Calculated properties

r2SCAN+rVV10 predicts that HgZnTe2 (I-42d) has a r2SCAN-BTE phonon thermal conductivity at 300 K, maximised over all directions of 1.12 W/m·K.
r²SCAN predicts that CdZnGe2P4 (I-4) has a r2SCAN-BTE phonon thermal conductivity at 300 K, maximised over all directions of 19.45 W/m·K.
r²SCAN gives TiSi2O6 (C2) (temperature: 300) a r2SCAN-BTE phonon thermal conductivity at 300 K, maximised over all directions of 3.51 W/m·K, a directionally averaged lattice thermal conductivity κl at 300 K for a monoisotopic composition (Peierls–Boltzmann equation, r2SCAN) of 2.95 W/m·K, a four-phonon contribution to the total scattering rate of heat-carrying phonons at 300 K (BTE, r2SCAN) of 39.4 %, a κ-weighted median phonon MFP (r2SCAN, BTE, 300 K) of 3.3 nm, an aa component of the lattice thermal conductivity tensor at 300 K (BTE with r2SCAN force constants) of 2.70 W/m·K and a lattice thermal conductivity along the b axis at 300 K (BTE, r2SCAN) of 2.62 W/m·K.
r²SCAN predicts that Mg6SeS5 (C2/m) has a r2SCAN-BTE phonon thermal conductivity at 300 K, maximised over all directions of 6.67 W/m·K.
r²SCAN predicts that Zn3In2Te6 (R3) has a r2SCAN-BTE phonon thermal conductivity at 300 K, maximised over all directions of 3.05 W/m·K.
r2SCAN+rVV10 gives Zn4SeS3 (R3m) a r2SCAN-BTE phonon thermal conductivity at 300 K, maximised over all directions of 19.81 W/m·K.
r²SCAN predicts that CaGa2As2 (P2/m) has a r2SCAN-BTE phonon thermal conductivity at 300 K, maximised over all directions of 5.78 W/m·K.
r²SCAN predicts that Sr2CuO2Cl (R-3m) has a r2SCAN-BTE phonon thermal conductivity at 300 K, maximised over all directions of 4.88 W/m·K.